Sc$_4$Ir$_2$PdZn (R$\bar{3}$m, rhombohedral)
functional: r2SCAN
length of lattice vector a: 4.600 Å
unit-cell edge length c: 22.58 Å

VGeSb (P4/nmm, tetragonal)
functional: PBEsol
c$_{33}$: 264.2 GPa
c$_{44}$: 99.47 GPa
ν$_{VRH}$: 0.197
longitudinal acoustic velocity (polycrystalline average): 5.706 km/s
isotropic aggregate V$_S$: 3.506 km/s
Θ$_D$ (elastic): 448.8 K

CdHg2Se2Te (Cmc21), (100) surface, 6.6 Å film
functional: PBEsol
IP: 5.53 eV

La$_2$Pt$_2$Au(100) surface (P4/mbm, tetragonal), 11.5 Å thick
functional: PBEsol
surface energy σ: 1.25 J m⁻²

MgBi$_2$O$_4$(010) surface (C2/m, monoclinic), 5.0 Å thick
functional: r2SCAN+D4
IP: 5.12 eV

SnGeSi6 (Pmm2), neutral Si vacancy (site 3 of 6), 32-atom cell
functional: LDA
net magnetic moment of the simulation cell (spin only): 0.001 Bohr magnetons
maximum site-projected spin moment: 0.000 Bohr magnetons

FeCo$_4$Pt(10$\bar{1}$0) surface (P6/mmm, hexagonal), 13.8 Å thick
functional: HSE06
remark: doubtful: the cells may be in different spin or electronic states, so their differences needn't come from the stated change
electronic DOS in a window of about ±0.2 eV centered on the Fermi energy: 0.314 states/eV per atom
spin polarization near the Fermi level: -29.41 %
maximum site-projected spin moment: 3.320 Bohr magnetons

BaAu$_2$SiSe$_4$ (I222, orthorhombic), neutral Se vacancy ($\mathrm{V_{Se}}$), 32-atom supercell, referenced to the pure elements
functional: SevenNet-0 (machine-learned potential)
formation enthalpy: 1.01 eV

IrPt2 (P-3m1), (10-10) surface, 16.7 Å film
functional: PBEsol
electronic DOS in a window of about ±0.2 eV centered on the Fermi energy: 1.467 states/eV per atom

Co$_3$Pt$_2$Cu$_3$ (Pmmm, orthorhombic), neutral Pt vacancy ($\mathrm{V_{Pt}}$) (next to 4 Co and 8 Cu), 32-atom supercell, referenced to the pure elements
functional: r2SCAN
remark: doubtful: it includes the strain energy of another functional's geometry
formation enthalpy: 1.97 eV

NiGe$_4$(101) surface (P4/nbm, tetragonal), 5.7 Å thick
functional: r2SCAN
computed bandgap: 0.00 eV

Ac2Cu2O5 (C2/m), (100) surface, 12.7 Å film
functional: HSE06
electronic DOS in a window of about ±0.2 eV centered on the Fermi energy: 0.152 states/eV per atom

aluminum selenide, (110) surface slab, around 7 angstroms thick, outermost selenium swapped out for sulfur
functional: r2SCAN
E$_{vac}$ − E$_{CBM}$: 3.58 eV

RuTlTeO$_6$ (P312, trigonal)
functional: r2SCAN
electronic DOS in a window of about ±0.2 eV centered on the Fermi energy: 0.240 states/eV per atom
spin polarization near the Fermi level: -40.48 %
maximum site-projected spin moment: 1.253 Bohr magnetons

Cd$_2$Zn$_3$S$_3$Se$_2$(100) surface (Imm2, orthorhombic), 4.0 Å thick
functional: HSEsol+SOC
E$_{vac}$ − E$_{CBM}$: 3.30 eV

LaFeF6 (Fm-3m), (001) surface, 8.5 Å film
functional: HSE12
E$_{vac}$ − E$_{CBM}$: 4.57 eV